Simulation summary

compound	symmetry	case	functional	substitution energy [eV]
ZnCd₂MgO₄	P3m1	point defect Ga_Cd (site 1 of 2), 1 in every 8 substituted	DFT (PBEsol)	-2.2